Relaxed structures from a DFT study of an N vacancy near the interface of Si3N4 on GaN(1-100)

They can include metastable forms and reference structures, such as a clean host or a free molecule. Learned potentials proposed many of the starting structures, and made any amorphous part.

A periodic cell (Ga160H36N299Si100, charge +2, net moment 1 μB), relaxed in HSE06:
595
Lattice="12.7344 10.3688 0 -12.7344 10.3688 0 -0.7444 -0.0573 24.4299" pbc="T T T"
Ga 7.8 12.958 0.45
Ga -1.778 2.438 0.536
Ga -8.055 12.727 0.507
Ga -1.806 12.807 0.527
Ga 4.696 12.8 0.46
Ga -4.962 12.954 0.482
N 4.572 14.834 0.532
N 4.546 4.428 0.598
N -11.307 9.605 0.611
N 1.436 9.603 0.604
Ga 1.484 2.485 0.693
N -1.864 4.453 0.723
N 1.348 4.542 0.669
N -5.022 4.602 0.685
N -1.887 9.692 0.683
N 10.847 9.693 0.687
Ga 1.459 12.902 0.653
N -1.935 14.829 0.737
N 1.282 14.947 0.693
N -5.074 14.98 0.697
N 4.748 9.66 0.834
Ga -8.172 7.736 0.934
Ga -1.884 7.722 0.914
Ga 1.303 7.687 0.909
Ga 4.554 7.716 0.886
N -7.997 9.678 0.864
Ga 1.275 18.05 0.912
Ga -1.904 18.1 0.936
Ga -5.009 7.701 0.96
Ga 7.713 7.723 0.977
N -4.961 9.642 0.978
N 7.776 9.654 0.978
Ga -0.194 10.336 1.517
Ga 12.543 10.324 1.529
N -3.403 12.316 1.542
N -0.198 12.289 1.545
N 9.352 12.319 1.539
N -0.177 1.911 1.561
Ga 2.948 5.115 1.636
Ga 3.042 10.335 1.635
N -9.636 12.272 1.636
N -6.476 12.344 1.606
N 3.096 12.291 1.581
N 6.262 12.351 1.575
Ga 2.952 15.5 1.575
Ga -3.428 5.13 1.719
Ga -0.262 5.127 1.671
Ga 6.111 5.123 1.732
N 2.934 7.07 1.741
Ga -9.702 10.31 1.656
Ga -3.378 10.373 1.737
Ga 9.361 10.383 1.741
Ga -3.465 15.507 1.748
Ga -0.302 15.511 1.693
Ga 6.125 15.49 1.685
N 2.913 17.45 1.746
N -6.618 7.056 1.836
N -0.287 7.09 1.811
N 6.089 7.055 1.82
Ga -6.506 10.4 1.808
Ga 6.225 10.417 1.793
N -0.327 17.47 1.845
N -3.429 7.069 1.862
N -3.459 17.443 1.877
Ga -0.205 2.533 3.446
N -0.202 9.71 3.407
Ga -0.214 12.905 3.434
Ga 3.024 12.922 3.44
Ga 9.345 12.922 3.447
N 2.971 14.875 3.433
N -0.206 20.08 3.423
Ga 3.025 2.54 3.479
N -3.415 4.493 3.529
N -0.226 4.488 3.493
N 2.973 4.498 3.469
N -9.756 9.684 3.485
N -3.374 9.707 3.548
N 2.983 9.692 3.461
Ga -6.55 12.924 3.484
Ga -3.395 12.917 3.454
Ga 6.187 12.934 3.456
N -6.606 14.867 3.532
N -3.434 14.859 3.546
N -0.248 14.857 3.506
N 6.137 14.872 3.504
Ga -6.598 7.738 3.623
Ga -3.413 7.742 3.638
Ga -0.244 7.749 3.6
Ga 2.95 7.731 3.569
Ga 6.124 7.748 3.619
N -6.563 9.702 3.595
N 6.168 9.707 3.579
N 9.359 9.71 3.55
Ga -0.257 18.12 3.624
Ga 2.94 18.089 3.573
Ga 9.312 7.748 3.654
N -1.793 1.922 4.39
N 1.4 1.921 4.381
Ga 1.37 5.134 4.42
Ga -11.357 10.335 4.392
Ga -1.767 10.338 4.421
Ga 1.38 10.341 4.376
Ga 4.556 10.346 4.442
Ga 10.965 10.341 4.428
N -8.138 12.287 4.428
N -4.967 12.292 4.421
N -1.795 12.288 4.388
N 1.401 12.294 4.359
N 4.593 12.295 4.402
N 7.767 12.296 4.407
Ga 1.371 15.5 4.403
Ga 4.541 15.513 4.427
Ga -5.006 5.146 4.456
Ga -1.814 5.135 4.451
Ga 4.538 5.147 4.457
N -8.206 7.098 4.491
N -5.009 7.097 4.521
N -1.816 7.092 4.514
N 1.362 7.093 4.468
N 4.527 7.1 4.494
N 7.707 7.1 4.521
Ga -8.178 10.334 4.454
Ga -4.965 10.342 4.478
Ga 7.766 10.349 4.472
Ga -5.013 15.517 4.48
Ga -1.825 15.505 4.465
N -1.834 17.46 4.532
N 1.352 17.458 4.479
Ga 1.387 2.55 6.249
N -11.359 9.692 6.233
N 1.379 9.696 6.219
Ga 1.388 12.921 6.233
N 1.381 14.873 6.249
Ga -1.797 2.548 6.261
N -5.005 4.508 6.284
N -1.816 4.499 6.285
N 1.381 4.505 6.26
N 4.554 4.513 6.285
Ga -8.191 7.742 6.32
Ga -5.007 7.74 6.34
Ga -1.821 7.731 6.334
Ga 1.367 7.737 6.298
Ga 4.543 7.748 6.323
Ga 7.721 7.744 6.344
N -8.188 9.698 6.276
N -4.978 9.695 6.287
N -1.778 9.691 6.256
N 4.547 9.704 6.265
N 7.754 9.698 6.282
N 10.953 9.692 6.263
Ga -8.159 12.929 6.28
Ga -4.98 12.927 6.282
Ga -1.796 12.915 6.26
Ga 4.574 12.934 6.26
Ga 7.753 12.93 6.269
N -5.009 14.876 6.3
N -1.822 14.865 6.295
N 4.555 14.884 6.266
Ga -1.826 18.101 6.348
Ga 1.364 18.101 6.306
N -0.198 1.911 7.191
Ga -3.417 5.135 7.221
Ga -0.215 5.13 7.198
Ga 2.965 5.149 7.213
N -6.603 7.107 7.241
N -3.419 7.089 7.238
N -0.22 7.086 7.212
N 2.951 7.103 7.218
N 6.128 7.108 7.245
Ga -9.783 10.338 7.183
Ga -6.582 10.345 7.171
Ga -3.375 10.329 7.174
Ga -0.191 10.326 7.185
Ga 2.952 10.343 7.175
Ga 9.355 10.332 7.175
Ga 6.15 10.35 7.166
N -9.76 12.294 7.192
N -6.573 12.301 7.216
N -3.383 12.284 7.197
N -0.194 12.281 7.184
N 2.975 12.298 7.18
N 6.158 12.305 7.204
N 9.348 12.286 7.192
Ga -6.594 15.523 7.234
Ga -3.418 15.504 7.232
Ga -0.213 15.496 7.196
Ga 2.967 15.515 7.202
Ga 6.142 15.521 7.218
N -3.428 17.458 7.245
N -0.224 17.453 7.22
N 2.952 17.469 7.221
Ga -0.194 20.694 7.193
Ga -3.388 2.547 9.049
N -0.21 4.481 9.032
Ga -9.782 7.748 9.047
Ga -0.241 7.721 9.039
Ga 2.952 7.752 9.044
N -9.775 9.705 9.013
N -6.582 9.718 8.98
N -3.387 9.675 8.983
N -0.18 9.677 9.021
N 2.961 9.708 9.006
N 6.152 9.72 8.975
N 9.345 9.675 8.983
Ga -9.753 12.945 9.04
Ga -0.189 12.898 9.049
Ga 2.982 12.947 9.032
N -0.209 14.85 9.032
N 2.984 14.896 9.049
Ga -0.242 18.087 9.047
N -0.182 20.044 9.027
Ga -0.192 2.529 9.053
N -3.439 4.496 9.059
N 2.984 4.526 9.056
Ga -3.446 7.72 9.073
Ga -6.601 7.762 9.074
Ga 6.133 7.765 9.077
Ga -3.385 12.915 9.053
Ga -6.569 12.954 9.073
Ga 6.163 12.956 9.064
N -6.589 14.898 9.068
N -3.44 14.864 9.069
N 6.146 14.899 9.057
Ga -3.448 18.089 9.079
Ga -1.824 5.091 9.947
N -1.842 7.044 9.936
N 1.352 7.089 9.943
Ga -4.975 10.345 9.873
Ga -1.797 10.285 9.908
Ga 7.757 10.347 9.872
Ga 10.935 10.284 9.911
Ga -8.167 10.394 9.873
Ga 4.567 10.398 9.869
N -1.843 17.412 9.944
N 1.352 17.457 9.95
N -1.787 1.871 9.971
N 1.417 1.903 9.995
Ga 1.376 5.129 9.961
Ga -5.024 5.151 10.039
Ga 4.576 5.171 10.017
N -8.2 7.123 9.983
N -5.038 7.102 10.035
N 4.534 7.124 9.982
N 7.694 7.102 10.04
Ga -11.337 10.316 9.994
Ga 1.399 10.32 9.989
N -1.783 12.241 9.971
N -4.97 12.309 9.999
N 1.42 12.274 9.992
N 7.762 12.31 9.995
N -8.18 12.355 10.011
N 4.554 12.357 10.006
Ga -5.024 15.519 10.047
Ga -1.822 15.459 9.951
Ga 1.379 15.496 9.962
Ga 4.577 15.539 10.011
N -4.974 9.682 11.64
N 7.758 9.682 11.64
N -8.121 9.775 11.646
N 4.614 9.778 11.642
Ga 1.295 7.736 11.745
N -1.787 9.586 11.69
N 10.945 9.584 11.692
Ga -1.763 2.456 11.826
Ga 1.456 2.521 11.836
N -1.836 4.399 11.752
N 1.404 4.466 11.784
Ga -1.904 7.644 11.757
Ga -8.249 7.819 11.784
Ga 4.485 7.822 11.781
Ga -1.759 12.826 11.827
Ga 1.459 12.893 11.837
N -1.835 14.768 11.757
N 1.405 14.837 11.787
Ga -1.902 18.01 11.767
Ga 1.296 18.101 11.755
N -5.077 4.547 11.905
N 4.607 4.615 11.887
Ga -5.084 7.76 11.892
Ga 7.652 7.761 11.895
N -11.302 9.69 11.858
N 1.434 9.693 11.854
Ga -8.167 13.036 11.873
Ga -4.936 12.961 11.86
Ga 4.566 13.039 11.871
Ga 7.796 12.963 11.856
N -5.078 14.915 11.912
N 4.61 14.986 11.881
Ga -6.508 10.412 12.542
Ga 6.226 10.416 12.542
N -0.302 6.963 12.627
Ga -3.375 10.146 12.621
Ga 9.358 10.147 12.62
N -6.561 12.333 12.647
N 6.173 12.335 12.646
N -0.301 17.332 12.642
Ga -0.238 4.963 12.7
N 2.853 7.1 12.699
Ga -12.965 10.244 12.747
Ga -0.229 10.249 12.747
Ga -0.236 15.333 12.708
N 2.854 17.47 12.711
N -0.097 1.85 12.755
Ga -3.404 4.961 12.785
Ga 2.94 5.166 12.758
N -3.467 6.944 12.765
Ga -9.598 10.329 12.766
Ga 3.138 10.336 12.764
N -3.352 12.107 12.792
N 9.38 12.106 12.792
N -0.096 12.225 12.757
Ga -3.403 15.327 12.79
Ga 2.945 15.536 12.761
N -3.469 17.31 12.773
N -6.734 7.372 12.937
N 5.999 7.369 12.938
Ga -6.615 5.301 13.04
Ga 6.118 5.3 13.038
N -9.701 12.296 12.984
N 3.034 12.3 12.985
H 6.165 12.512 13.65
H -6.567 12.506 13.652
N -8.892 9.167 14.145
N 3.846 9.163 14.137
H -0.773 9.879 14.138
H -0.767 20.243 14.141
Si -10.063 7.982 14.233
Si 2.67 7.984 14.216
N -3.772 9.204 14.21
N 8.966 9.204 14.21
N -0.306 4.048 14.346
Si -0.302 7.43 14.288
Si 5.459 8.553 14.346
Si -0.301 17.794 14.307
N -3.433 3.888 14.372
N 3.163 4.35 14.416
Si -3.459 7.547 14.439
Si -7.279 8.555 14.351
N -6.364 9.972 14.371
N 6.374 9.969 14.37
N -3.445 14.254 14.378
N -0.319 14.425 14.356
N 3.174 14.725 14.416
Si -3.461 17.916 14.445
Si -3.154 2.198 14.509
Si -0.11 2.387 14.455
Si -3.153 12.565 14.508
Si -0.11 12.764 14.458
N 1.058 8.457 14.604
Si -9.827 13.034 14.643
Si 2.911 13.043 14.65
N 1.058 18.821 14.625
N -1.855 7.512 14.956
N -6.728 15.373 15.003
N 6.019 15.375 14.995
N -1.859 17.876 14.968
N -1.568 1.783 15.126
N -1.569 12.154 15.125
Si -4.86 10.046 15.184
Si 7.878 10.046 15.184
N 1.401 2.149 15.399
N 0.281 6.302 15.419
N 1.396 12.54 15.399
N 0.277 16.669 15.445
H -1.564 0.853 15.525
Si 4.462 4.434 15.525
N -4.313 6.328 15.496
H -1.562 11.226 15.529
Si 4.476 14.802 15.528
N -4.324 16.694 15.504
N -4.155 11.605 15.629
N 8.585 11.603 15.633
N 2.87 7.155 15.684
N 2.875 17.529 15.705
Si -0.367 4.837 15.834
N -7.157 7.586 15.76
N 5.578 7.582 15.758
N -8.469 13.035 15.816
N 4.265 13.036 15.816
Si -3.557 4.69 15.853
H -1.796 7.279 15.938
Si -3.569 15.057 15.858
Si -0.375 15.202 15.854
H -1.802 17.638 15.949
Si -5.978 6.312 16.032
Si 6.749 6.307 16.032
Si 1.268 7.463 16.081
Si 1.272 17.827 16.102
H -5.415 13.881 16.415
N -1.956 4.858 16.514
N 7.695 9.05 16.547
H 7.327 13.899 16.463
N -1.974 15.228 16.518
N -5.046 9.064 16.554
Si -8.535 7.125 16.696
Si 4.189 7.141 16.677
H -6.013 8.782 16.671
H 6.722 8.793 16.675
N -4.48 3.569 16.885
N -10.51 10.496 16.936
N 2.217 10.507 16.893
N -4.512 13.936 16.884
N 4.24 5.392 16.992
N 4.27 15.753 16.992
Si 1.61 1.772 17.134
H 1.591 4.881 17.078
Si 1.608 12.156 17.137
H 1.546 15.269 17.144
N 0.654 4.514 17.208
Si -4.097 12.261 17.288
Si 8.648 12.262 17.294
N 0.613 14.887 17.253
Si -8.332 12.613 17.468
Si 4.415 12.63 17.478
N 0.784 8.048 17.557
H -2.84 9.809 17.605
H 9.906 9.782 17.609
N 0.792 18.409 17.584
Si 1.024 9.746 17.839
N -6.13 6.276 17.907
N 6.576 6.267 17.933
Si 8.522 9.481 17.948
Si -11.705 9.734 17.875
N -0.703 9.97 17.938
Si -4.216 9.485 17.956
N -7.969 10.987 18.046
N 4.777 10.987 18.038
N -0.694 20.335 17.965
Si -1.873 5.354 18.119
N -8.89 8.109 18.092
N 3.843 8.137 18.059
Si -9.306 9.842 18.119
Si 3.419 9.879 18.085
N -9.893 12.914 18.147
N 2.838 12.904 18.148
Si -1.877 15.716 18.123
N 5.62 13.672 18.242
N 0.242 2.023 18.277
N -2.638 2.126 18.288
Si 5.326 5.116 18.255
N -1.834 7.048 18.3
N 7.732 11.042 18.31
N -5.011 11.059 18.315
N 0.225 12.384 18.276
N -2.655 12.5 18.281
N -7.186 13.676 18.301
Si 5.374 15.468 18.256
N -1.831 17.412 18.313
Si -0.668 8.235 18.45
Si -0.659 18.594 18.475
Si -1.236 1.075 18.711
Si 0.37 3.73 18.688
Si -1.247 11.439 18.701
Si 0.35 14.081 18.739
H 2.317 6.252 18.813
H 2.339 16.56 18.835
N -3.389 5.139 18.98
N -4.278 8.093 18.968
N 8.451 8.088 18.97
Si 6.202 10.649 19.032
Si -6.534 10.668 19.028
N -3.422 15.518 18.967
N -1.143 4.235 19.239
N 2.08 9.866 19.225
Si -5.881 7.527 19.273
Si 6.858 7.525 19.287
N -10.655 9.843 19.274
N -1.187 14.595 19.254
Si -2.758 3.531 19.417
Si -3.202 6.853 19.385
Si 3.394 7.059 19.372
N -6.693 9.035 19.418
N 6.025 9.007 19.432
Si -2.807 13.904 19.396
Si -3.201 17.221 19.378
Si 3.421 17.357 19.407
N 4.703 5.902 19.746
N 4.756 16.214 19.719
Si 2.752 2.942 19.842
H -5.205 4.347 19.887
N 1.601 4.256 19.873
Si -7.077 13.137 19.946
Si 5.804 13.147 19.905
Si 2.746 13.269 19.864
N 1.558 14.559 19.922
H -5.384 14.784 19.92
N -0.162 8.388 20.064
N -0.166 18.741 20.091
H 5.311 8.948 20.151
H -7.385 8.955 20.157
N -1.707 10.845 20.358
N 11.107 10.895 20.384
Si -11.263 8.874 20.534
Si 1.458 8.949 20.487
H -10.759 11.254 20.494
N 6.016 11.549 20.509
N -6.775 11.582 20.524
N 4.312 13.628 20.504
N -8.499 13.794 20.618
N 6.998 14.182 20.576
N -5.962 14.342 20.645
N -9.925 7.795 20.817
N 2.821 7.856 20.79
H -0.55 3.278 20.922
N -10.631 12.173 20.901
N -3.388 13.213 20.909
N -3.218 2.856 20.957
N -2.741 6.906 20.997
N -5.858 7.237 20.997
N 6.88 7.179 21.023
N 2.066 12.204 20.998
H -0.728 13.753 20.956
N -2.81 17.249 21.015
Si 5.106 4.852 21.052
Si 4.756 15.16 21.118
H -2.011 6.219 21.189
Si -0.878 9.525 21.16
H -2.12 16.526 21.233
Si -0.849 19.907 21.17
H -5.869 6.274 21.289
H -5.218 16.795 21.275
Si 1.849 5.018 21.379
H 2.699 11.51 21.366
Si -2.182 12.09 21.542
Si 1.735 15.349 21.48
Si -2.048 1.749 21.597
N -0.711 12.932 21.551
N -0.551 2.578 21.659
N -12.022 9.793 21.807
N 0.693 9.756 21.811
Si -4.675 3.233 21.875
Si -4.765 13.629 21.907
N 3.337 15.551 21.907
Si 0.893 12.706 22.136
Si 1.073 2.294 22.157
N 1.295 6.36 22.301
Si -6.881 11.383 22.329
Si 5.899 11.398 22.288
Si -2.949 7.833 22.38
Si -5.795 8.265 22.44
Si 6.927 8.286 22.445
N 1.16 16.761 22.377
Si -2.958 18.213 22.384
H -1.061 3.921 22.454
Si 2.607 7.557 22.476
N -1.762 9.077 22.526
H -1.207 14.298 22.475
Si 2.63 17.797 22.516
N -1.767 19.444 22.511
N 1.5 3.926 22.627
N -4.221 9.03 22.642
N 8.505 9.041 22.65
N -6.992 9.595 22.675
N 5.734 9.594 22.652
N 1.155 14.293 22.655
N -7.306 15.247 22.722
N 5.598 15.221 22.668
N -4.362 15.023 22.842
N -4.24 4.602 22.851
N -1.166 4.866 22.86
N -5.669 12.513 22.914
N 7.141 12.472 22.902
N -1.322 15.243 22.858
N -10.042 9.153 23.116
N 2.698 9.206 23.104
N -2.655 11.701 23.181
N 10.172 11.699 23.21
N -8.309 11.615 23.344
N 4.446 11.639 23.305
Si 0.446 5.175 23.427
Si -2.915 10.025 23.382
Si 9.836 10.034 23.388
Si -11.491 10.072 23.389
Si 1.198 10.095 23.383
Si 0.298 15.581 23.433
Si 4.095 15.653 23.44
Si 3.961 5.186 23.52
Si -5.71 5.328 23.508
Si -8.555 9.909 23.542
Si 4.204 9.95 23.532
N 0.972 11.762 23.544
Si -2.712 5.157 23.553
N 3.642 6.819 23.596
N -5.823 7.025 23.639
N -11.632 11.759 23.577
Si -2.819 15.548 23.583
Si -5.805 15.738 23.554
N -2.802 6.817 23.713
N -8.964 6.917 23.679
N 6.834 7.053 23.652
N -2.88 17.208 23.732
H 0.141 6.769 24.043
H -0.03 17.176 24.09
H -5.772 9.841 24.425
H 6.981 9.855 24.425
